## a-SiO2 with a surface fluorine concentration of 4.1 at./nm², etch step (*O)SiF3 + HCl(g) → *OH + SiClF3(g) (HCl breaking the last Si-O back bond; once the site has reacted with 1 HF), at the Si atom initially coordinated to three F at 1.56, 1.57 and 1.57 Å and one O at 1.61 Å, breaking the 1.61 Å bond, 1.45 nm² supercell
transition-state theory on r²SCAN+rVV10 results
remark: this method missed its lab check on barriers; one patch of a glass that a learned potential made; one site of one small amorphous model; the surface is metastable, as it has a lower form
log10 of the reaction rate per free site in s⁻¹ from the gas phase at 1 Torr and 25 °C: -16.0
log10 of the reaction rate per free site in s⁻¹ from the gas phase at 1 Torr and 250 °C: -8.1
log10 of the reaction rate per free site in s⁻¹ from the gas phase at 1 Torr and 600 °C: -3.9
log10 of the rate constant in s⁻¹ for reaction from the adsorbed state at 25 °C: -9.7
log10 of the rate constant in s⁻¹ for reaction from the adsorbed state at 250 °C: -0.8

## CHC(a) → CH(a) + C(a) on a tetragonal MoSi2(112) slab terminated by Si
harmonic transition-state theory on r²SCAN+rVV10//rev-vdW-DF2 results
remark: the same calculation in rev-vdW-DF2 missed its lab check on barriers; a much lower path may exist
200 °C forward rate constant, log10(k/s⁻¹): -10.4
300 °C forward rate constant, log10(k/s⁻¹): -6.3
400 °C forward rate constant, log10(k/s⁻¹): -3.3